Simulation summary

bare amorphous Al2O3, surface Al atom (bonded to 3 O, and to Cl of the adsorbate; 0.2 Å below the adsorbate-free surface's top heavy atom) beside intact adsorbed AlCl3, coverage 0.90 per nm²
functional: HSE06 ΔSCF on r²SCAN+rVV10 geometries
remark: its lab check passed, but had no case like this; one small patch, and a learned potential made the glass; partly dissociated, with a bond stretched by over 18%; its calibration, in a metal, may not carry over; a bond of the surface opens
Al 2p3/2 core-level binding energy (CLBE, from the surface's pre-adsorption vacuum level, aligned to one measured peak): 80.44 eV

amorphous HfO2 with 6.7 OH per nm², Al atom (bonded to 3 N, and to O of the surface) of intact adsorbed Al(NMe2)3, coverage 0.84 per nm²
functional: PBEsol ΔSCF on r²SCAN+rVV10 geometries
remark: its lab check passed, but had no case like this; one small patch, and a learned potential made the glass; its calibration, in a metal, may not carry over; at best metastable, as a reacted form is lower
Al 2p3/2 core-level binding energy (CLBE, from the surface's pre-adsorption vacuum level, aligned to one measured peak): 77.92 eV

clean W(110) surface, Al atom (in AlCl2; bonded to 2 Cl, and to 4 W of the surface) of the adsorbed product of the step AlCl3 → AlCl2* + Cl*, adsorption density 0.88 nm⁻²
functional: PBEsol ΔSCF on r²SCAN+rVV10 geometries
remark: its lab check passed, but had no case like this; its calibration, in a metal, may not carry over; the product may have lower forms
EB(Al 2p3/2) (EF = 0, calibrated to one experimental line): 73.00 eV

α-quartz SiO2(10-10) bearing 7.6 vicinal Si-OH per nm², Al atom (bonded to 2 C and Cl, and to O of the surface) of intact adsorbed AlMe2Cl, adsorption density 0.76 nm⁻²
functional: r²SCAN ΔSCF on r²SCAN+rVV10 geometries
remark: its lab check passed, but had no case like this; its calibration, in a metal, may not carry over
Al 2p3/2 core-level binding energy (CLBE, from the surface's pre-adsorption vacuum level, aligned to one measured peak): 79.05 eV

amorphous InGaZnO4 with 6.9 OH per nm², Al atom (in AlCl; bonded to Cl, and to 3 O of the surface) of the adsorbed product of the step O-H* + O-AlMeCl* → (O)2AlCl* + CH4 (earlier: AlMe2Cl monomer binds at O-H and loses Me as CH4), coverage 0.86 per nm²
functional: r²SCAN ΔSCF on r²SCAN+rVV10 geometries
remark: its lab check passed, but had no case like this; one small patch, and a learned potential made the glass; the surface is metastable, as it has a lower form; its calibration, in a metal, may not carry over; the product may have lower forms
Al 2p3/2 core-level binding energy (CLBE, from the surface's pre-adsorption vacuum level, aligned to one measured peak): 78.40 eV

clean C54-TiSi2(001) slab, Al atom (in C2H6Al; bonded to 2 C, and to 2 Si and 2 Ti of the surface) of reacted AlHMe2 (split into C2H6Al (on Si and Ti) and H (on Si and Ti)), adsorption density 0.64 nm⁻²
functional: r²SCAN ΔSCF on r²SCAN+rVV10 geometries
remark: its lab check passed, but had no case like this; the thin slab distorts; the surface is metastable, as it has a lower form; its calibration, in a metal, may not carry over; other products may be lower
EB(Al 2p3/2) (EF = 0, calibrated to one experimental line): 72.61 eV

(10-10)-oriented AlN whose outermost Al atoms each carry one OH and whose outermost N atoms each carry one H, Al atom (bonded to 2 C and Cl, and to O of the surface) of intact adsorbed AlMe2Cl, adsorption density 1.08 nm⁻²
functional: HSE06 ΔSCF on r²SCAN+rVV10 geometries
remark: its lab check passed, but had no case like this; the surface is metastable, as it has a lower form; its calibration, in a metal, may not carry over
Al 2p3/2 core-level binding energy (CLBE, from the surface's pre-adsorption vacuum level, aligned to one measured peak): 77.89 eV

clean Al(111) surface, surface Al atom (bonded to 9 Al, and to Ti of the adsorbate; 0.1 Å below the adsorbate-free surface's top heavy atom; one of 2 alike) beside the adsorbed product of the step TiCl4 → TiCl3* + Cl*, adsorption density 0.91 nm⁻²
functional: PBEsol ΔSCF on r²SCAN+rVV10 geometries
remark: its lab check passed, but had no case like this; the product may have lower forms
EB(Al 2p3/2) (EF = 0, calibrated to one experimental line): 72.42 eV
Al 2p3/2 binding energy shift relative to the substrate peak: -0.22 eV